Simulation summary

Task: estimate the PBEsol+D3 result for Ba3PbO4 (P4mm, no. 99) (remark: doubtful: it includes the strain energy of another functional's geometry).
Answer: energy of mixing from PbO and BaO in the P4/nmm structure -21.05 meV/atom